DFT results

Within r²SCAN+D4, WMo₂Se₄S₂ (P3m1, #156) is found to have a density of 7.01 g/cm³ and an energy above competing phases of 31 meV/atom.
Within r²SCAN+rVV10, Na₃TlBr₃Cl (Pm3̄m, #221) is found to have a density of 3.95 g/cm³ and a cohesive energy of 3.02 eV/atom.
Experimentally, TeI4 (orthorhombic, Pnma) has a density of 5.145 g/cm³. TeI4 (I4/mmm) was studied in r²SCAN+rVV10, where its density equals 5.19 g/cm³, its energy above competing phases equals 146 meV/atom, its cohesive energy equals 1.65 eV/atom and its states at Fermi level equals 0.55 per eV per atom.
Within DFT-r2SCAN, TbFe₂B₂ (I4/mmm, #139) (NM calculation) is found to have a density of 7.96 g/cm³ and a states at Fermi level of 1.275 per eV per atom.
Within DFT-r2SCAN, InAlO2 (R32) is found to have a density of 5.13 g/cm³, an energy above competing phases of 194 meV/atom and a cohesive energy of 5.18 eV/atom.
Experimentally, CsSbSe2 (P21/c) has a density of 4.92 g/cm³ (direct density measurement). CsSbSe2 (P21/c) was studied in r²SCAN+rVV10, where its density equals 4.55 g/cm³, its energy above competing phases equals 31 meV/atom and its cohesive energy equals 3.06 eV/atom.
CsCl-type HfRh was studied in DFT-r2SCAN, where its density equals 13.56 g/cm³, its energy above competing phases equals 71 meV/atom, its cohesive energy equals 6.78 eV/atom and its states at Fermi level equals 0.86 per eV per atom.
Ba2ZrTiS6 (I4) was studied in r²SCAN+rVV10, where its density equals 4.28 g/cm³ and its cohesive energy equals 5.43 eV/atom.
Tl2Ac2SnTe5 (Cm) was studied in r²SCAN+rVV10, where its density equals 7.08 g/cm³, its energy above competing phases equals 36 meV/atom and its cohesive energy equals 3.94 eV/atom.
Within DFT-r2SCAN, Na2Be2O3 (C2/m) is found to have a density of 2.79 g/cm³, an energy above competing phases of 17 meV/atom and a cohesive energy of 4.93 eV/atom.
In₃GaSn (P2₁/m, #11) was studied in DFT-r2SCAN, where its density equals 7.00 g/cm³, its energy above competing phases equals 69 meV/atom, its cohesive energy equals 2.59 eV/atom and its states at Fermi level equals 0.45 per eV per atom.
Rb₅Bi₄ (C2/m, #12) was studied in r²SCAN+rVV10, where its density equals 5.07 g/cm³, its energy above competing phases equals 0 meV/atom, its cohesive energy equals 2.08 eV/atom and its states at Fermi level equals 0.24 per eV per atom.
Experimentally, KSbS2 (C2/c) has a density of 3.19 g/cm³ (direct density measurement). Within DFT-PBE, KSbS₂ (C2/c, #15) is found to have a density of 2.99 g/cm³, an energy above competing phases of -38 meV/atom and a cohesive energy of 3.18 eV/atom.
When ThNi2Si2 (I4/mmm) is measured, the density is 8.49 g/cm³ (ThCr2Si2 type, X-ray density, X-ray diffraction). ThNi2Si2 (I4/mmm) was studied in DFT-PBEsol, where its density equals 8.70 g/cm³ and its states at Fermi level equals 0.53 per eV per atom.
BiSb₂O₄I (P4/mmm, #123) was studied in DFT-r2SCAN, where its density equals 7.36 g/cm³ and its cohesive energy equals 3.66 eV/atom.
In experiments on CdInTe2 (tetragonal (β)), the density is 5.55 g/cm³. Within r²SCAN+rVV10, CdInTe₂ (I4̄2m, #121) is found to have a density of 5.99 g/cm³, an energy above competing phases of 154 meV/atom, a cohesive energy of 2.57 eV/atom and a states at Fermi level of 0.07 per eV per atom.
Within r²SCAN+rVV10, SrAuO₂ (P4/mmm, #123) is found to have a density of 8.84 g/cm³, an energy above competing phases of 154 meV/atom, a cohesive energy of 4.50 eV/atom and a states at Fermi level of 0.11 per eV per atom.
cubic perovskite CsHgF3 (Pm-3m) was studied in DFT-r2SCAN, where its density equals 6.72 g/cm³, its energy above competing phases equals -15 meV/atom and its cohesive energy equals 2.96 eV/atom.
Within DFT-r2SCAN, TbTe (P6₃/mmc, #194) is found to have a density of 8.05 g/cm³ and a states at Fermi level of 0.492 per eV per atom.
NbP₃O₁₀ (P1, #1) was studied in DFT-r2SCAN, where its density equals 2.68 g/cm³ and its cohesive energy equals 5.55 eV/atom.
Measurements on AgGdTe2 (tetragonal, AgGdTe2 type) find a density of 7.02 g/cm³ (X-ray). AgGdTe₂ (P3m1, #156) was studied in DFT-r2SCAN, where its density equals 6.69 g/cm³, its energy above competing phases equals 12 meV/atom and its cohesive energy equals 3.92 eV/atom.
Within DFT-PBEsol, AgTeS (P213) is found to have a density of 6.49 g/cm³ and a states at Fermi level of 0.58 per eV per atom.
In experiments on ThCl4 (I41/a), the density is 4.64 g/cm³ (tetragonal). In experiments on ThCl4 (I41/amd), the cohesive energy is 4.75 eV per atom (heats of formation). ThCl4 (I41/a) was studied in r²SCAN+rVV10, where its density equals 4.71 g/cm³, its energy above competing phases equals -365 meV/atom and its cohesive energy equals 4.93 eV/atom.
Within DFT-r2SCAN, RaMoO₄ (I4₁/amd, #141) is found to have a density of 5.25 g/cm³, an energy above competing phases of 38 meV/atom and a cohesive energy of 5.75 eV/atom.